Crystal, Space group, System, Theory, Remark, Result
Ca9Pd, "P-31m, no. 162", element: Pd, "r²SCAN, initial state alone", -, mean initial-state Pd 3d5/2 core-level binding energy 335.82 eV; initial-state ΔE_B of Pd 3d5/2 (max − min over sites) 0.00 eV
Ca2Cl2F12Ge3, "P1, no. 1", -, r²SCAN+rVV10, -, calculated band-gap energy 4.16 eV
Cd4CeLiP7Sr4, "R3m, no. 160", temperature: 300, HSE06, -, "κ_L along the highest-κ_L direction (BTE, HSE06, 300 K) 3.48 W/(m·K); κ_L,avg (300 K, isotopically pure, BTE, HSE06) 2.99 W/(m·K); Γ_4ph/Γ_total of heat-carrying modes (300 K, BTE, HSE06) 7.7 %; Λ at κ_cum/κ_L = 0.5 (HSE06 phonon BTE, 300 K) 26.5 nm; 300 K lattice thermal conductivity (LTC) along a from the Peierls–Boltzmann equation using HSE06 3.48 W/(m·K); phononic thermal conductivity κ_ph parallel to the crystallographic b axis at 300 K from the BTE at the HSE06 level 3.48 W/(m·K)"
NaYB8, Cmmm, -, r2SCAN, -, V/N 10.2 A^3/atom
Ce2Nb3S12Ta3, "R32, no. 155", temperature: 300, r2SCAN, -, "four-phonon contribution to the total scattering rate of heat-carrying phonons at 300 K (BTE, r2SCAN) 4.1 %; cutoff MFP giving half of the total lattice thermal conductivity at 300 K by the BTE with the r2SCAN meta-GGA 75.2 nm"
AlC8Si7, "F-43m, no. 216", (111) slab, r2SCAN, -, γ_surf 3.15 J/m^2
Sn4Bi, R-3m, -, "r²SCAN, from the Fermi surface", -, average Drude plasma frequency 8.02 eV
Ca3Ga2Pt2, "Pbcm, no. 57", -, "r²SCAN, for the best-conducting or the mean polarisation", above a zero of ε1 at 3.75 eV that is too damped to count, lowest plasmon energy for the most conductive or the average polarisation 12.12 eV
Cl5CsGe2, "Pmn2_1, no. 31", (110) slab, r²SCAN+rVV10, -, γ_surf 0.17 J/m^2
Dy2IrAu, Fm-3m, -, r2SCAN, -, room-temperature resistivity 13.9 μΩ-cm
B4BeCr3Si, "Imm2, no. 44", -, r2SCAN, -, max. atomic moment 1.62 μB; saturation magnetic polarisation J_s 0.00 T; unsigned degree of spin polarisation at E_F 0.00 %; min(E_non-FM) − E_FM -52 meV per magnetic atom
AlOY3, "Pm-3m, no. 221", -, r2SCAN, -, formation enthalpy -1.48 eV per atom